LiMg4CoF12 (10-3) (No. 11) by r2SCAN -> CO adsorption energy E_ads from the exchange-correlation functional used in this trial -0.43 eV, CO bond length after adsorption 1.120 angstrom
Mg2PdF6 (110) (No. 136) by r2SCAN -> CO adsorption energy E_ads from the exchange-correlation functional used in this trial -1.03 eV
Na2HfTe3 (C2/m), (131) surface, slab: large by r²SCAN+rVV10 -> CO adsorption energy E_ads from the exchange-correlation functional used in this trial -0.96 eV, H2O adsorption energy E_ads from the exchange-correlation functional used in this trial -1.01 eV, E_ads(CO) − E_ads(H2O) with this run's functional 0.05 eV
NiSc7I12 (R-3), (11-20) surface by r²SCAN+rVV10 -> CO adsorption energy E_ads from the exchange-correlation functional used in this trial -0.74 eV, CO bond length after adsorption 1.128 angstrom
MgZnF4 (Cmmm), (010) surface by r2SCAN -> CO adsorption energy E_ads from the exchange-correlation functional used in this trial -0.51 eV
zinc hexafluorozirconate (01-12) (No. 148) by r2SCAN -> CO adsorption energy E_ads from the exchange-correlation functional used in this trial -0.32 eV
Ag3ScIn2Te6 (110) (No. 122), slab: large by r²SCAN+rVV10 -> CO adsorption energy E_ads from the exchange-correlation functional used in this trial -0.79 eV
KBe6I13 (R-3), (4-3-11) surface by r²SCAN+rVV10 -> CO adsorption energy E_ads from the exchange-correlation functional used in this trial -0.93 eV, CO bond length after adsorption 1.123 angstrom
Mg2GaF7 (110) (No. 136) by r2SCAN -> CO adsorption energy E_ads from the exchange-correlation functional used in this trial -0.61 eV, CO bond length after adsorption 1.119 angstrom
Mg2HgF6 (110) (No. 136) by r2SCAN -> CO adsorption energy E_ads from the exchange-correlation functional used in this trial -0.44 eV
α-aluminum trifluoride (10-10) by r2SCAN -> CO adsorption energy E_ads from the exchange-correlation functional used in this trial -0.41 eV, CO bond length after adsorption 1.118 angstrom
LiMg4RhF12 (010) (No. 18) by r2SCAN -> CO adsorption energy E_ads from the exchange-correlation functional used in this trial -2.64 eV